* a-InGaZnO$_4$ (6.9 OH/nm²), reaction O-H* + W(NtBu)2(NMe2)2 → O-W(NtBu)2(NMe2)* + HNMe2 (first ligand exchange), 1.16 nm² cell: HSE06-D3(BJ)//r²SCAN+rVV10 (remark: one patch of a glass that a learned potential made) calculated E$_{gap}$ (thin slab, incl. surface states, before reaction) 3.00 eV, slab HOMO energy vs. vacuum before reaction -6.68 eV, lowest unoccupied energy level of the starting slab with respect to vacuum -3.68 eV, calculated E$_{LUMO}$ − E$_{HOMO}$ of the thin slab after the step (surface states counted, any volatile product removed) 2.50 eV, position of the slab's highest filled level on the vacuum scale following the reaction and release of any volatile product -5.86 eV, vacuum-referenced LUMO level of the slab after the step and desorption of any gaseous product -3.36 eV
* amorphous In-Ga-Zn oxide (In:Ga:Zn = 5:1:3), nearest metal to an H on metal at an O vacancy holding two H (charge 0): LAK on r²SCAN geometries (remark: such values missed their lab check, which had only other elements; a learned potential made the glass; some sites include a lasting rearrangement of the glass) mean absolute ¹¹⁵In NQCC (C_Q) for 8 sites occupied by In 258 MHz, min. absolute ¹¹⁵In QCC (C_Q, 8 In sites) 160 MHz, ¹¹⁵In C_Q magnitude (max. of 8 In sites) 437 MHz, ¹¹⁵In C_Q magnitude std. dev. (1σ, 8 In sites) 99 MHz, ⟨abs(C_Q)⟩ of ¹¹⁵In over 4 sites bonded to 4 O and 1 H 203 MHz, ⟨abs(C_Q)⟩ of ¹¹⁵In over 3 sites bonded to 5 O and 1 H 271 MHz
* hydroxylated wurtzite ZnO(0001) with a bridging OH density of 5.6 × 10¹⁴ cm⁻², surface O atom (bonded to H and Zn, and to In of the adsorbate; 0.4 Å above the adsorbate-free surface's top heavy atom) beside the adsorbed product of the step O-H* + O-InMe2* → (O)2InMe* + CH4 (earlier: InMe3 binds at O-H and loses Me as CH4), coverage 0.92 per nm²: PBEsol ΔSCF on r²SCAN+rVV10 geometries (remark: its lab check passed, but had no case like this; the slab has an unscreened polarization field; the slab's own field lowers the top's lines by roughly 0.2 eV against the substrate's; the product may have lower forms) O 1s core-level binding energy (CLBE, from the surface's pre-adsorption vacuum level, aligned to one measured peak) 534.61 eV, ΔBE(O 1s) vs. the substrate peak 1.09 eV
* gas-phase proton-transfer reaction SiH$_2$Cl$_2$ + HBr → SiH$_2$BrCl + HCl: r²SCAN-D4//ωB97X-D3(BJ) 298 K reaction enthalpy 5.8 kJ/mol
* gas-phase silylation reaction RhCl(PF3)2 + SiHCl3 → Rh(SiCl3)(PF3)2 + HCl: ωB97M-V//ωB97X-D3(BJ) (remark: not checked against measurements; an atom bridges the metal and another atom in the product) 298 K reaction enthalpy 1.2 kJ/mol, Gibbs free energy change for the reaction at 100 °C and 1 bar 10.3 kJ/mol, Gibbs free energy change for the reaction at 200 °C and 1 bar 13.4 kJ/mol, Gibbs free energy change for the reaction at 300 °C and 1 bar 16.5 kJ/mol, Gibbs free energy change for the reaction at 400 °C and 1 bar 19.6 kJ/mol
* amorphous In-Zn mixed oxide with a molar In-to-Zn ratio of 1:3, O atom (neighbours Zn at 1.88 Å (which has 3 O), Zn at 1.95 Å (4 O), Zn at 1.99 Å (4 O), Zn at 2.00 Å (4 O); 3.8 Å from the defect) at an O vacancy with one H 3.4 Å away (charge -1; as H on metal; the missing O was bonded to 3 In and 1 Zn; the metals nearest to the vacant site are In at 1.7 Å, Zn at 2.0 Å, Zn at 2.2 Å, Zn at 2.7 Å and Zn at 3.0 Å): DFT (r2SCAN) (remark: such values missed their lab check; a learned potential made the glass; it may ionize in a larger cell; metals trap two of the electrons, and in HSE06 such forms are almost never as stable as charge +1) ¹⁷O quadrupolar coupling constant C_Q 3.41 MHz, electric field gradient asymmetry parameter 0.15
* single-layer NbOI$_2$-type NbOFCl in which Cl and F occupy alternate bridge sites and each short metal pair straddles a bridging Cl, relaxed from a polar start: DFT (LDA) (remark: the same calculation in r2SCAN+rVV10 missed its lab check; it has no polar well; another form is lower than the polar one) polar displacement of the metal sublattice along the M–O chain axis 0.025 angstrom
* wurtzite AlN (space group P63mc), Hf on Al's site next to O on N's site, charge 0, atom: Al with 1 O at 1.79 Å and 3 N at 1.86 to 1.89 Å, 1.8 Å from the defect: r²SCAN ΔSCF (remark: such values missed their lab check, which had only other elements) Al 2p core-level shift (CLS) referenced to the ideal bulk crystal 0.29 eV, initial-state term of ΔE$_B$(Al 2p) (defective minus perfect crystal) 0.28 eV, final-state relaxation contribution to the Al 2p BE shift from the perfect-lattice value 0.01 eV
* Si vacancy near the Al$_2$O$_3$/Si(001) interface, 4.6 Å into the Si from interface 2, the lower (001) face of Si against Al2O3, at a site bonded to 4 Si: HISS (remark: one site in one model; the same calculation in HSE06 missed its lab check) +1/0 CTL with respect to the VBM of Si 0.30 eV
* the reaction Co(iPr-dad)2* → Co(iPr-dad)* + iPr-dad* on Co/Si-terminated CoSi(100) precovered with 15.4 Si per nm², 1.56 nm² cell, iPr-dad: 1,4-diisopropyl-1,4-diazabutadiene: optB88-vdW//rev-vdW-DF2 (remark: the same calculation in rev-vdW-DF2 missed its lab check on clean surfaces' barriers; the barrier may be far too high, as the path may not begin at the reactant's lowest pose; the surface itself rearranges; the layer is metastable; only an estimate, as no saddle converged) apparent activation energy relative to the gas-phase reactant -2.13 eV
* amorphous Ga-Zn mixed oxide with a molar Ga-to-Zn ratio of 5:1, Ga atom (bonded to 4 O; 2.34 Å from the defect) at interstitial H (charge +1; as a hydroxyl; nearest metals Ga at 2.3 Å, Ga at 2.4 Å, Ga at 2.6 Å, Zn at 2.6 Å and Ga at 3.1 Å): DFT (r2SCAN) (remark: such values missed their lab check; a learned potential made the glass) NQCC C_Q for Ga-71 18.7 MHz, electric field gradient asymmetry parameter 0.87
* wurtzite GaN (space group P6$_3$mc, hexagonal), lithium-beryllium pair (Li$_{\mathrm{Ga}}$–Be$_{\mathrm{i}}$), net spin 1 μB at charge +1 and 0 μB at charge 0: DFT (r2SCAN) (remark: it has rearranged away from the named sites; the same atoms are lower as another defect; one charge would lose its carrier to a band; depends on the cell's size; this method missed its lab check) donor level (+1/0) above E$_v$ -0.12 eV, donor level (+1/0) below E$_c$ 2.49 eV
* Zr monomer on Pd(100): DFT-PBEsol shortest distance to an Pd atom at the transition state of the lowest-barrier hop 2.28 angstrom, vertical distance above the clean surface's outermost atom at the saddle of the minimum-barrier hop 1.56 angstrom, Bader charge at the transition state of the lowest-barrier hop 1.38 e, absolute Hirshfeld spin moment of the adatom at the saddle point of the easiest hop 0.00 μ_B
* HF-mediated aqueous cleavage of the Si-O bond, deposited-SiO$_2$ cluster model Si(OH)$_3$-OC$_2$H$_5$, 3 further explicit waters, etchant at 1 mol/L, associative path: PBE0-D3(BJ)/SMD//B3LYP-D4 (remark: this method missed its lab check) ΔG of the reactant complex vs. separated reactants (25 °C) 10.3 kJ/mol, free energy of the Si–F bond-forming transition state TS1 relative to the isolated reactants at 25 °C 67.8 kJ/mol, Gibbs free energy of the first intermediate (adduct) relative to the separated reactants at 25 °C 50.3 kJ/mol, Gibbs energy ΔG of the 2nd intermediate (addition complex) relative to the infinitely separated reactants at 25 °C 23.5 kJ/mol, relative Gibbs energy of TS3 (Si-O scission, 25 °C, separated reactants = 0) 28.3 kJ/mol, product-complex free energy at 25 °C, referenced to the free reactants -8.4 kJ/mol
* CH$_3$CH$_2$I* → CH$_3$CHI* + H* step on the (0001) facet of Ru precovered with 1.3 hfac per nm², 1.59 nm² cell, hfac: hexafluoroacetylacetonate: harmonic transition-state theory on r²SCAN+rVV10//rev-vdW-DF2 (remark: the same calculation in rev-vdW-DF2 missed its lab check on clean surfaces' barriers; only an estimate, as no saddle converged; further bonds break past the saddle) log10(k$_1$/s⁻¹), forward step, T = 200 °C 7.3, log10(k$_1$/s⁻¹), forward step, T = 300 °C 8.2, log10(k$_1$/s⁻¹), forward step, T = 400 °C 8.8, base-10 logarithm of the per-site reverse rate constant in s⁻¹ at 300 °C and unit coverages 5.0
* a-SiO$_2$ (4.1 OH/nm²), reaction O-H* + O-BF2* → (O)2BF* + HF (later ligand exchange; following O-H* + BF3 → O-BF2* + HF; the grafted B is bonded to one O and one OH of the surface), 1.45 nm² cell: transition-state theory on rev-vdW-DF2//r²SCAN+rVV10 (remark: r2SCAN+rVV10 missed its lab check on barriers; one patch of a glass that a learned potential made) log₁₀[k(100 °C)/s⁻¹] for the barrier-crossing step 0.4, log₁₀[k(200 °C)/s⁻¹] for the barrier-crossing step 2.9, log₁₀[k(300 °C)/s⁻¹] for the barrier-crossing step 4.6, log₁₀[k(400 °C)/s⁻¹] for the barrier-crossing step 5.7
* SiO$_2$ layer on Si$_{0.75}$Ge$_{0.25}$(001) strained to match silicon in-plane, Si dangling bond (backed by two Si and one Ge, a model of the Pb1 centre) with B in place of the Si near the interface, 1.0 Å into the Si0.75Ge0.25 from interface 1: TASK (remark: one site in one model; shallow levels aren't counted) stable charge state q at E$_F$ = E$_V$ (Si$_{0.75}$Ge$_{0.25}$) 0.00 e, thermodynamically stable charge state at E$_F$ = E$_{CBM}$ in Si$_{0.75}$Ge$_{0.25}$ -1 e
* ZrAl$_3$ (space group I4/mmm, tetragonal), unsupported 1.08-nm-thick nanosheet with (001) faces, made, D023 structure, 7 atomic layers, both faces Al-terminated and cut 2.14 Å above the next Al/Zr layer, 300 K, current along [110]: PBEsol on rescaled r²SCAN geometries (remark: not checked against measurements) Sharvin conductance per unit width 7.93 G₀/nm, G$_{ballistic}$/A 0.572 ×10¹⁵ S/m², ballistic conductance per unit area relative to bulk 1.32, ratio of electrical conductivity to that of the bulk for a common constant relaxation time 1.17
* a single Cr adatom on monolayer 1T-HfS2: transition-state theory on PBEsol with r²SCAN+rVV10's prefactor (remark: the same calculation in r2SCAN+rVV10 missed its lab check on barriers; a closer site of lower spin may have been missed) hopping rate per path in the easiest direction at 25 °C 0.071 s⁻¹, hopping rate per path in the easiest direction at 100 °C 42 s⁻¹, hopping rate per path in the easiest direction at 250 °C 62000 s⁻¹, hopping rate per path in the easiest direction at 400 °C 3.6e+06 s⁻¹
* cubic Y$_2$O$_3$, aluminum-vacancy pair (Al$_{\mathrm{Y}}$–Va$_{\mathrm{O}}$), charge -2, on the Y site with 6 O at 2.25 to 2.33 Å: DFT (r2SCAN) (remark: the vacancy's electrons may be shared out unevenly) mean QTAIM charge q(Y) of 2 atoms 4.1 Å from the centre of the defect 2.20 e, Bader charge of one O atom 4.7 Å from the defect center -1.48 e, Bader charge of one Y atom 5.0 Å from the defect center 2.19 e, Bader charge of one O atom 5.7 Å from the defect center -1.46 e
* Cu (space group Fm-3m, cubic), Ni-P complex formed by replacing two Cu atoms with one Ni and one P, 108-site supercell, 3.61 Å apart, on lattice sites 3.57 Å apart, sharing 4 host neighbours: DFT (r2SCAN) minimum P-Cu distance 2.52 angstrom, off-centre shift of phosphorus relative to its lattice site 0.01 angstrom
* wurtzite ZnO with Ca on 8.33% of the cation sites, (0001) film at -2% biaxial strain, one quasi-random Zn44Ca4O48 cell, lowest unconstrained path found for polarization reversal in 48 formula units: DFT (LDA) (remark: not checked against measurements) energy barrier for polarization reversal 64.2 meV per formula unit
* 2H-MoSe2 (P63/mmc) with Ge on 2.08% of the Se sites (6.7×10²⁰ cm⁻³), bulk layered crystal, periodic array of neutral dopants, at the undoped r2SCAN+rVV10 lattice, no spin-orbit coupling: LAK on r²SCAN+rVV10 geometries (remark: not checked against measurements; the valence band edge is ill-defined) calculated Ē(Ge p, gap) − E$_V$ 0.46 eV, calculated lower edge of the Ge p gap level relative to the VBM 0.40 eV, calculated upper edge of the Ge-p gap band vs. VBM 0.57 eV, Ge p gap-state occupancy 0.0 %, projected weight on Ge of the Ge p-orbital gap state 28 %
* clean m-HfO$_2$(001), surface Hf atom (bonded to 5 O, and to F of the adsorbate; 0.8 Å below the adsorbate-free surface's top heavy atom) beside reacted F2 (split into 2 × F (on Hf)), coverage 0.95 per nm²: HSE06 ΔSCF on r²SCAN+rVV10 geometries (remark: its lab check passed, but had no case like this; the surface is metastable, as it has a lower form; other products may be lower; less sure for a transition metal in a compound) ΔBE(Hf 4f7/2) vs. the substrate peak -0.02 eV
* initial intermediate in aqueous-phase Si–O bond breaking by HF$_2$⁻ in the Si(OSiH$_3$)(OH)$_2$–OSiH$_3$ cluster model of SiO$_2$, 2 further explicit waters, etchant at 1 mol/L, associative path; at this point: adduct: ωB97M-V/SMD//B3LYP-D4 Wiberg bond index (WBI) for the Si-O bond to the departing group 0.52, charge of the central Si in Knizia's intrinsic atomic orbital scheme 1.90 e, partial charge on the leaving oxygen from intrinsic atomic orbital analysis -1.01 e, Wiberg bond index of the newly formed Si–F bond 0.47
* ordered In$_{0.25}$Al$_{0.75}$P (space group P-43m, cubic), tantalum interstitial (Ta$_{\mathrm{i}}$), an ordered alloy: hybrid DFT (HSE06) (remark: a lower state may be missing; spin-orbit coupling matters here, and is left out; less sure for a partly filled d or f shell; a charge may not be stable; the host's gap may be too narrow; this method missed its lab check) transition level (+4/+2) above E$_v$ 0.16 eV, transition level (+4/+2) below E$_c$ 2.24 eV, acceptor level (0/-1) above E$_v$ 2.31 eV, acceptor level (0/-1) below E$_c$ 0.09 eV
* In-doped wurtzite CdS (P6₃mc) with 6.25% of the Cd sites replaced by In (1.2×10²¹ cm⁻³), periodic array of neutral dopants, at the undoped r2SCAN+rVV10 lattice, no spin-orbit coupling: DFT (r2SCAN) (remark: not checked against measurements) Bloch spectral weight of the unfolded band at the Fermi level E$_F$ 67 %, In character of the band at the Fermi surface 27 %, replaced-atom character of the undoped band at the Fermi surface 2.9 %
* clean AlAs(001)-c(4×4)β, reaction PH3(g) → PH2* + H* (dissociative adsorption) at the two atoms of one dimer (bare As and bare As), the dimer is the middle one of its block, 1.28 nm² cell: HSE06-D3(BJ)//r²SCAN+rVV10 (remark: its k-points omit Γ, so the gap may be too wide) calculated E$_{gap}$ (thin slab, incl. surface states, before reaction) 1.63 eV, slab HOMO energy vs. vacuum before reaction -5.55 eV, lowest unoccupied energy level of the starting slab with respect to vacuum -3.92 eV, calculated HOMO–LUMO gap of the thin slab at the TS (including surface states) 1.40 eV
* AgCl(100), reaction Ag* + Cl* + HI(g) → AgI* + HCl(g) at a top Ag atom (originally bonded to 4 Cl), 1.81 nm² cell: r²SCAN+rVV10 (remark: not checked against measurements; the whole slab distorted, so it may not be the real surface) reaction energy of the ligand uptake step -0.69 eV
* diamond-cubic Ge, tungsten substitutional (W$_{\mathrm{Ge}}$), at the measured lattice, charge -1, spin 1/2, about D2d symmetry, nucleus: Ge with 4 Ge at 2.45 Å, 8.01 Å from the atom with the most spin, mean of 4 alike: DD-PBE0 on HSE06 geometries spin-up minus spin-down electron count in the atom's Voronoi cell 0.002 electrons
* amorphous indium gallium zinc oxide with an atomic ratio of In:Ga:Zn = 3:2:1, O atom (bonded to 2 In and 2 Ga at 1.85 to 2.22 Å), defect-free, quenched sample 4: HSE06 on r²SCAN geometries (remark: such values missed their lab check; a learned potential made the glass) ¹⁷O quadrupolar coupling constant C_Q 2.72 MHz
* Mo (space group Im-3m, cubic), S-F pair (S on the Mo site, F displaced off-centre within a vacant Mo site), 108-site supercell, 5.00 Å apart, on lattice sites 4.46 Å apart, sharing no host neighbours, F beside 5 Mo: RPBE on rescaled r²SCAN geometries (remark: the same calculation in r2SCAN missed its lab check on indium's pairs in Cu and Ag; may include binding to the vacancy beside F) binding energy of the complex (positive if association is favoured) -0.032 eV